Computed values

formula, space group, theory, result
YGaI, P-3m1, r²SCAN+rVV10, plasma energy ħω_p 1.26 eV; root-mean-square Fermi velocity 2.82 ×10⁵ m/s; electrical resistivity times electron MFP 91.9 ×10⁻¹⁶ Ω m²; smallest intraband plasma frequency 0.71 eV; largest intraband plasma frequency 1.46 eV; ρλ along the most favorable axis 70.6 ×10⁻¹⁶ Ω m²
Pd6Cu2Si, P42/mnm, r²SCAN, plasma energy ħω_p 4.26 eV; root-mean-square Fermi velocity 5.82 ×10⁵ m/s; electrical resistivity times electron MFP 16.7 ×10⁻¹⁶ Ω m²; smallest intraband plasma frequency 3.53 eV; largest intraband plasma frequency 4.58 eV; ρλ along the most favorable axis 15.1 ×10⁻¹⁶ Ω m²
NiRu3Sb8, P2/m, r²SCAN, plasma energy ħω_p 2.16 eV; root-mean-square Fermi velocity 3.86 ×10⁵ m/s; electrical resistivity times electron MFP 49.2 ×10⁻¹⁶ Ω m²; smallest intraband plasma frequency 1.26 eV; largest intraband plasma frequency 3.12 eV; ρλ along the most favorable axis 30.1 ×10⁻¹⁶ Ω m²
Ca2MgIn2, C2/m, r²SCAN, plasma energy ħω_p 3.41 eV; root-mean-square Fermi velocity 4.94 ×10⁵ m/s; electrical resistivity times electron MFP 22.4 ×10⁻¹⁶ Ω m²; smallest intraband plasma frequency 2.79 eV; largest intraband plasma frequency 3.74 eV; ρλ along the most favorable axis 17.6 ×10⁻¹⁶ Ω m²
CrFeNi2, I-4m2, r²SCAN, plasma energy ħω_p 4.07 eV; root-mean-square Fermi velocity 3.29 ×10⁵ m/s; electrical resistivity times electron MFP 11.6 ×10⁻¹⁶ Ω m²; smallest intraband plasma frequency 3.70 eV; largest intraband plasma frequency 4.73 eV; ρλ along the most favorable axis 8.58 ×10⁻¹⁶ Ω m²
Sr2Cu3Ga5, Ibam, r²SCAN, plasma energy ħω_p 4.53 eV; root-mean-square Fermi velocity 6.16 ×10⁵ m/s; electrical resistivity times electron MFP 15.6 ×10⁻¹⁶ Ω m²; smallest intraband plasma frequency 4.22 eV; largest intraband plasma frequency 4.71 eV; ρλ along the most favorable axis 13.9 ×10⁻¹⁶ Ω m²
Nb3WMo4, P4/mmm, r²SCAN, plasma energy ħω_p 7.78 eV; root-mean-square Fermi velocity 8.73 ×10⁵ m/s; electrical resistivity times electron MFP 7.43 ×10⁻¹⁶ Ω m²; smallest intraband plasma frequency 7.72 eV; largest intraband plasma frequency 7.89 eV; ρλ along the most favorable axis 7.24 ×10⁻¹⁶ Ω m²
Zr4Rh, I4/m, r²SCAN, plasma energy ħω_p 4.22 eV; root-mean-square Fermi velocity 3.78 ×10⁵ m/s; electrical resistivity times electron MFP 11.1 ×10⁻¹⁶ Ω m²; smallest intraband plasma frequency 3.72 eV; largest intraband plasma frequency 5.08 eV; ρλ along the most favorable axis 7.68 ×10⁻¹⁶ Ω m²
In4Ga5Bi, Pmmn, r²SCAN, plasma energy ħω_p 5.14 eV; root-mean-square Fermi velocity 7.81 ×10⁵ m/s; electrical resistivity times electron MFP 15.7 ×10⁻¹⁶ Ω m²; smallest intraband plasma frequency 4.28 eV; largest intraband plasma frequency 6.07 eV; ρλ along the most favorable axis 12.0 ×10⁻¹⁶ Ω m²
Y2AgIn, P4/mmm, r²SCAN, plasma energy ħω_p 3.74 eV; root-mean-square Fermi velocity 4.55 ×10⁵ m/s; electrical resistivity times electron MFP 17.3 ×10⁻¹⁶ Ω m²; smallest intraband plasma frequency 3.65 eV; largest intraband plasma frequency 3.78 eV; ρλ along the most favorable axis 17.1 ×10⁻¹⁶ Ω m²
Nb6BiSb, Pm-3, r²SCAN, plasma energy ħω_p 2.21 eV; root-mean-square Fermi velocity 3.31 ×10⁵ m/s; electrical resistivity times electron MFP 35.6 ×10⁻¹⁶ Ω m²
Pt5Cu, Cmmm, r²SCAN, plasma energy ħω_p 5.48 eV; root-mean-square Fermi velocity 4.21 ×10⁵ m/s; electrical resistivity times electron MFP 7.90 ×10⁻¹⁶ Ω m²; smallest intraband plasma frequency 4.72 eV; largest intraband plasma frequency 6.32 eV; ρλ along the most favorable axis 6.10 ×10⁻¹⁶ Ω m²